According to r2SCAN meta-GGA, Te_Cu at the (111) intrinsic stacking fault in Cu (Fm$\bar{3}$m) has a Q$_{Bader}$(Te), site nearest the fault plane of -0.15 e, a d$_{NN}$(Te), site closest to fault plane of 2.619 Å, a Q$_{Bader}$(Te), far from the fault of -0.15 e, a nearest-neighbor distance of Te far from the fault of 2.618 Å and a relaxation volume Ω$_{rel}$ in the bulk-like region distant from the fault of 13.4 Å^3.